Calculated properties

Li4Ni3Mn5O16 (P2/m, No. 10) / r2SCAN+U / V/N: 9.7 Å³ per atom